DFT results

When Ag2Al2TeSe3 [C2] is calculated with r²SCAN and r²SCAN+rVV10, the refractive index for light polarized at θ = 76° from z and φ = 0° from x is 2.512, the index of refraction for b-polarized light is 2.565 and the refractive index for light polarized at θ = 14° from z and φ = 180° from x is 2.586.
When SrRh2(P2O7)2 [P-1] is calculated with r²SCAN, the phonon cut-off frequency ν_max is 1240 1/cm, the highest LO phonon frequency at Γ is 1230 1/cm, the arithmetic mean of the phonon frequencies is 508 1/cm, the ΘD from the first moment of the phonon DOS is 974 K, the largest phonon band gap is 158 1/cm and the phonon zero-point energy EZP is 94.4 meV atom⁻¹.
We ran r²SCAN+U on Fe2BP3O12 [P6_3/m] and found that its specific isochoric heat capacity cv at T = 298 K is 0.679 kJ/(kg K).
When SbSiSe3 [R-3] (at 300 K) is calculated with r²SCAN+rVV10, the frequency below which phonons contribute 50% of κL is 28 1/cm and the frequency below which phonons contribute 90% of κL is 79 1/cm.
We ran r²SCAN on SrCaZnAsP [Cmc2_1] (at 300 K) and found that its κ_lat (a axis) is 3.7 W/m-K, its lattice thermal conductivity along the b axis is 1.9 W/m-K and its κph ∥ c is 2.5 W/m-K.
When NbBr4 (niobium(IV) bromide) [C2/m] (at 300 K) is calculated with r²SCAN+rVV10, the median mean free path of heat carriers is 13 nm, the median group speed of heat-conducting phonon modes is 1.7 km/s and the median phonon scattering time for heat-carrying modes is 7.8 ps.
We ran HSE06 + spin-orbit coupling on p-type carriers in Ba2CuO2F [R-3m] (remark: The holes are so heavy that they may hop rather than move in bands, which the calculation assumes) and found that its thermoelectric power at 900 K and a carrier density of 1e+18 cm⁻³ is 899 μV/K, its thermoelectric power at 900 K and a carrier density of 1e+19 cm⁻³ is 700 μV/K, its thermoelectric power at 900 K and a carrier density of 1e+20 cm⁻³ is 502 μV/K and its thermoelectric power at 900 K and a carrier density of 1e+21 cm⁻³ is 302 μV/K.
When TiAs2O7 (titanium pyroarsenate) [C2/c] (at 300 K) is calculated with r²SCAN, the frequency at which the normalised accumulated lattice thermal conductivity for 100 nm crystallites reaches 50% is 84 1/cm and the frequency at which the normalised accumulated lattice thermal conductivity for 100 nm crystallites reaches 90% is 263 1/cm.